DFT results

[rev-vdW-DF2] the reaction SiHOCH3* → SiOCH3* + H* on Si-terminated NbSi2(10-12): dTS(Si-H), breaking bond = 1.96 Å, magnitude of the TS imaginary frequency with the slab atoms held fixed = 315 1/cm, q_ads(TS), net Bader charge = -0.35 e, ZPE(TS) − ZPE(reactant state) = -0.06 eV
[rev-vdW-DF2] surface step Si2H6* + Cl* ⟶ SiH3SiH2* + HCl* on CoSi2(111) terminated by Si (remark: DFT didn't follow the whole path): dTS(Si-H), breaking bond = 1.95 Å, H-Cl bond length in the transition state (forming bond) = 1.53 Å, magnitude of the TS imaginary frequency with the slab atoms held fixed = 707 1/cm, q_ads(TS), net Bader charge = -0.42 e, ZPE(TS) − ZPE(reactant state) = -0.14 eV
[rev-vdW-DF2] SiHCl3* → SiCl3* + H* on O-precovered Co/Si-terminated CoSi(100) (7.7 O/nm²), 1.17 nm² surface supercell (remark: the layer has a lower arrangement that the search missed; the surface itself rearranges; counts from the reactant's rearranged layer; the barrier may be too low, as DFT didn't follow the whole path): dTS(Si-H), breaking bond = 2.35 Å, magnitude of the TS imaginary frequency with the slab atoms held fixed = 582 1/cm, q_ads(TS), net Bader charge = -0.40 e, ZPE(TS) − ZPE(reactant state) = -0.08 eV
[rev-vdW-DF2] the reaction SiHF2* → SiF2* + H* on Si-terminated C54-TiSi2(111): dTS(Si-H), breaking bond = 1.66 Å, magnitude of the TS imaginary frequency with the slab atoms held fixed = 70 1/cm, q_ads(TS), net Bader charge = -0.53 e, ZPE(TS) − ZPE(reactant state) = -0.04 eV
[rev-vdW-DF2] elementary step SiH2N(CH3)2* + * → SiHN(CH3)2* + H* on tetragonal WSi2(112) with Si termination: dTS(Si-H), breaking bond = 2.06 Å, magnitude of the TS imaginary frequency with the slab atoms held fixed = 234 1/cm, q_ads(TS), net Bader charge = -0.69 e, ZPE(TS) − ZPE(reactant state) = -0.09 eV
[rev-vdW-DF2] reaction SiH4* → SiH3* + H* on Ni/Si-terminated NiSi(111) precovered with 1.9 acac per nm², 1.54 nm² cell, acac: acetylacetonate: dTS(Si-H), breaking bond = 1.64 Å, magnitude of the TS imaginary frequency with the slab atoms held fixed = 274 1/cm, q_ads(TS), net Bader charge = -0.16 e, ZPE(TS) − ZPE(reactant state) = -0.06 eV
[rev-vdW-DF2] scission of chemisorbed Si2H6 into adsorbed SiH3SiH2 and adsorbed H on CsCl-type RuSi(110) with Ru/Si termination (remark: it probably has a faster way to split): dTS(Si-H), breaking bond = 3.38 Å, magnitude of the TS imaginary frequency with the slab atoms held fixed = 498 1/cm, q_ads(TS), net Bader charge = 0.26 e, ZPE(TS) − ZPE(reactant state) = -0.11 eV
[rev-vdW-DF2] surface step SiHOC(CH3)(CHC(CH3)(O))* → SiOC(CH3)(CHC(CH3)(O))* + H* on the Mo(321) surface: dTS(Si-H), breaking bond = 2.00 Å, magnitude of the TS imaginary frequency with the slab atoms held fixed = 530 1/cm, q_ads(TS), net Bader charge = -1.37 e, ZPE(TS) − ZPE(reactant state) = -0.06 eV
[rev-vdW-DF2] the reaction SiHI2* → SiI2* + H* on Si-terminated ZrSi2(021) (axes c < a < b): dTS(Si-H), breaking bond = 2.23 Å, magnitude of the TS imaginary frequency with the slab atoms held fixed = 22 1/cm, q_ads(TS), net Bader charge = -0.79 e, ZPE(TS) − ZPE(reactant state) = -0.07 eV
[rev-vdW-DF2] elementary step SiH3N(CH3)2* + * → SiH2N(CH3)2* + H* on Mo3Si(110) with Si termination: dTS(Si-H), breaking bond = 2.33 Å, magnitude of the TS imaginary frequency with the slab atoms held fixed = 465 1/cm, q_ads(TS), net Bader charge = -0.68 e, ZPE(TS) − ZPE(reactant state) = -0.07 eV
[rev-vdW-DF2] dissociation of SiHN(C(CH3)(NCH3))(CH3)* into SiN(C(CH3)(NCH3))(CH3)* and H* on Si-terminated NiSi2(111): dTS(Si-H), breaking bond = 1.96 Å, magnitude of the TS imaginary frequency with the slab atoms held fixed = 794 1/cm, q_ads(TS), net Bader charge = -0.39 e, ZPE(TS) − ZPE(reactant state) = -0.08 eV
[rev-vdW-DF2] SiHCl3* → SiCl3* + H* on the Mo/Si-terminated (110) surface of tetragonal MoSi2 (remark: the saddle is mainly another motion than the bond's breaking): dTS(Si-H), breaking bond = 2.70 Å, magnitude of the TS imaginary frequency with the slab atoms held fixed = 24 1/cm, q_ads(TS), net Bader charge = -0.95 e, ZPE(TS) − ZPE(reactant state) = -0.02 eV
[rev-vdW-DF2] elementary step SiH2N(C(CH3)(NCH3))(CH3)* → SiHN(C(CH3)(NCH3))(CH3)* + H* on the (111) surface of nickel: dTS(Si-H), breaking bond = 2.01 Å, magnitude of the TS imaginary frequency with the slab atoms held fixed = 549 1/cm, q_ads(TS), net Bader charge = -0.10 e, ZPE(TS) − ZPE(reactant state) = -0.10 eV
[rev-vdW-DF2] elementary step Si2H6* + Cl* → SiH3SiH2* + HCl* on Cu(111): dTS(Si-H), breaking bond = 2.08 Å, H-Cl bond length in the transition state (forming bond) = 1.50 Å, magnitude of the TS imaginary frequency with the slab atoms held fixed = 488 1/cm, q_ads(TS), net Bader charge = -0.17 e, ZPE(TS) − ZPE(reactant state) = -0.12 eV
[rev-vdW-DF2] SiH2F(a) → SiHF(a) + H(a) on the Ir(111) facet (remark: the saddle is mainly another motion than the bond's breaking): dTS(Si-H), breaking bond = 1.50 Å, magnitude of the TS imaginary frequency with the slab atoms held fixed = 32 1/cm, q_ads(TS), net Bader charge = 0.43 e, ZPE(TS) − ZPE(reactant state) = -0.01 eV